Simulation summary

* BeZnTe2 (space group #122), carriers: holes: PBEsol, with HSE06's band energies full-matrix-element hole mobility along the axis where it is largest 220 cm²/Vs, basal-plane hole mobility (tetragonal, trigonal or hexagonal crystal) 220 cm²/Vs, hole mobility parallel to the c axis of a uniaxial crystal 220 cm²/Vs, hole mobility weighted by the density-of-states effective mass to the power 3/2 120 cm²/Vs, hole momentum relaxation time 54 fs, thermopower magnitude at a hole density of 10¹⁸ cm⁻³ from the same model 410 μV/K